DFT results

KNaCdPbS4 in C2 was studied in HSE06, where its onset of strong absorption (10 per μm) equals 2.790 eV, its reflectance at 589 nm equals 18.42 %, its refractive index at 589 nm equals 2.504, its extinction coefficient at 589 nm equals 0.000, its refractive index at 193 nm equals 2.046 and its extinction coefficient at 193 nm equals 1.338.
A neutral vacant cadmium site (Va_{Cd}) (6-fold site) in CdZnSiO4 in #8 (28-site supercell, all Δμ = 0 relative to the elemental phases) was studied in MACE-MPA-0+D3(BJ) (machine-learned potential), where its formation energy equals 3.1 eV.